With LAK on r²SCAN geometries, we obtain for an H atom (of a hydroxyl; nearest O at 0.968 and 2.24 Å; its O has Zn at 2.05 Å (which has 4 O), In at 2.16 Å (6 O), In at 2.57 Å (6 O)) at interstitial H (charge +1; as a hydroxyl; nearest metals Zn at 2.4 Å, In at 2.6 Å, In at 2.7 Å, Ga at 2.9 Å and In at 3.4 Å) in low-density amorphous structure of InGaZnO₄ at 5.53 grams per cubic centimetre (remark: such values missed their lab check, which had only other elements; a learned potential made the glass; includes a lasting rearrangement of the glass) a quadrupole coupling C_Q of ²H of 0.297 MHz and a field-gradient asymmetry η of 0.01.